Computed values

r2SCAN run on As5B3Mo (P6_3mc, no. 186) finished: crystal density = 6.02 g/cm³, cohesive energy (E_coh) = 4.40 eV atom⁻¹
r²SCAN+rVV10 run on AgCuGeHgSe4 (I-4, no. 82) finished: crystal density = 6.47 g/cm³, energy relative to competing phases = 12 meV/atom, cohesive energy (E_coh) = 3.12 eV atom⁻¹, DOS at E_F = 0.00 per eV per atom
r2SCAN run on Se3Y2 (Immm, no. 71), nonmagnetic calculation finished: crystal density = 4.69 g/cm³, cohesive energy (E_coh) = 5.36 eV atom⁻¹ [expt.: Se3Y2 (Fddd): density = 5.13 g/cm³]
r2SCAN run on AsCdSb3Zn (P4_1, no. 76) finished: crystal density = 5.48 g/cm³, energy relative to competing phases = 32 meV/atom, cohesive energy (E_coh) = 2.26 eV atom⁻¹
r²SCAN, intrinsic part, bands filled at 300 K run on As2Bi17 (R3, no. 146) finished: SHC for spin along the spin-current direction (r2SCAN) = 168 ħ/e S/cm, spin Hall conductivity (r2SCAN) = 899 ħ/e S/cm
r2SCAN run on CaSe (P63/mmc), (11-24) surface finished: IP = 4.8 eV
r2SCAN run on AlAsGe2Si2 (P3m1, no. 156) finished: magnetic moment per atom = 0.0 Bohr magnetons per atom
r²SCAN+U run on CuFO4Sr3 (P4/mbm, no. 127) finished: shear modulus of elasticity = 48 GPa, elastic modulus (E) = 123 GPa
r²SCANh run on Mg4CuAg3Sb4 (P-43m) finished: magnetic moment per atom = 0.0 Bohr magnetons per atom
r2SCAN run on CaNdO2 (I4_1/amd, no. 141) (remark: 4f moments left out) finished: magnetic moment per atom = 0.0 Bohr magnetons per atom
Boltzmann transport with scattering in proportion to the density of states (r²SCAN's bands fitted to HSE06's, with spin-orbit coupling) run on Ge2Te3 (P-31m, no. 162) finished: Seebeck coefficient at 600 K and an electron concentration of 10²¹ cm⁻³ with a scattering rate proportional to the density of states = -16 μV/K, S (p-type, 10²¹ cm⁻³, 600 K, 1/τ ∝ DOS) = 21 μV/K
r2SCAN run on Be8Ni11Ti (P4/mmm, no. 123) finished: magnetic moment per atom = 0.0 Bohr magnetons per atom
r2SCAN run on As3Be2PSn2 (C2, no. 5) finished: magnetic moment per atom = 0.0 Bohr magnetons per atom
r2SCAN run on ZrTi5N6 (C2/m) finished: crystal density = 5.77 g/cm³, energy relative to competing phases = 39 meV/atom, cohesive energy (E_coh) = 6.73 eV atom⁻¹, DOS at E_F = 0.42 per eV per atom
Boltzmann equation in r²SCAN+rVV10 run on Tb4Mn3GeO14 (R-3m), temperature: 300 finished: mean relative spectral width of the phonon modes at 300 K from Boltzmann transport theory at the r²SCAN level = 2.38 %, ratio of coherence conductivity κ_c to total lattice thermal conductivity κ_L at 300 K (BTE with the r2SCAN functional) = 10.51 %
r2SCAN run on wurtzite BeTe (P63mc) finished: calculated E_gap = 2.6 eV [expt.: BeTe (F-43m): band gap = 2.8 eV]
PBEsol run on ClHfK2Te2 (P-3m1, no. 164) finished: formation energy per atom = -1.2 eV atom⁻¹
r²SCAN+rVV10 run on SnONH (Pnma) finished: r2SCAN-BTE κ_l ∥ a at 300 K = 18.30 W/m-K, b-axis lattice thermal conductivity at 300 K from the Boltzmann transport equation with r2SCAN = 41.13 W/m-K, lattice thermal conductivity along [001] at 300 K obtained by solving the BTE with r2SCAN force constants = 17.74 W/m-K, MFP below which phonons contribute 50% of κ_lat at 300 K (r²SCAN, BTE) = 119.1 nm, average LTC at 300 K excluding isotope scattering, from r2SCAN Boltzmann transport calculations = 26.98 W/m-K, 4-phonon to total scattering rate ratio for heat-carrying modes (phonon BTE, r2SCAN, 300 K) = 2.1 %
r2SCAN run on chalcopyrite ZnSnN2 (I-42d) finished: magnetic moment per atom = 0.0 Bohr magnetons per atom
r2SCAN run on B2TaW (I-4m2, no. 119) finished: crystal density = 14.90 g/cm³, energy relative to competing phases = 18 meV/atom, cohesive energy (E_coh) = 7.70 eV atom⁻¹, DOS at E_F = 0.28 per eV per atom
DD-r²SCANH with spin-orbit coupling run on CaO6SnTi2 (R3, no. 146) finished: energy by which the lowest direct gap exceeds the band gap with the DD-r2SCANH functional = 0.14 eV
r2SCAN run on Fe8Sn (R-3, no. 148), (10-10) slab finished: surface energy per unit area = 2.1 J/m^2
r²SCAN+rVV10 run on Cu2Ga4Te7 (C2, no. 5) finished: formation energy per atom = -0.3 eV atom⁻¹
HSE06 with spin-orbit coupling where it matters run on CaGa2O4 (Pna2_1, no. 33) finished: electron effective mass = 0.38 m0